a-InGaO (In:Ga = 1:5), defect-free / HSE06 ΔSCF on r2SCAN geometries (remark: such values missed their lab check; a learned potential made the glass) / change in the mean binding-energy difference O 1s less In 3d (relative to crystalline In2O3, highest of 8 quenched samples) 0.41 eV / scatter (1σ) of the change in the mean binding-energy difference O 1s less In 3d (over 8 quenched samples) 0.1 eV
amorphous In-Ga oxide (In:Ga = 1:1), defect-free, quenched sample 6 / LAK ΔSCF on r2SCAN geometries (remark: such values missed their lab check; a learned potential made the glass) / change in the mean binding-energy difference O 1s less In 3d (relative to crystalline In2O3) 0.12 eV / change in the mean binding-energy difference O 1s less Ga 2p (relative to crystalline β-Ga2O3) -0.21 eV